crystal; case; method; remark; core-level Cl 2p3/2 binding-energy shift (relative to Cl bonded to Si in gaseous SiH2Cl2) [eV]
non-crystalline Al₂O₃ carrying 7.2 OH per nm² of surface; "Cl atom (bonded to Si; accepting an H bond from O) of intact adsorbed SiH2Cl2, at a coverage of 0.90/nm²"; PBEsol ΔSCF on r2SCAN+rVV10 geometries; "not checked against measurements; one small patch, and a learned potential made the glass; the surface is metastable, as it has a lower form; a bond of the surface opens"; -1.66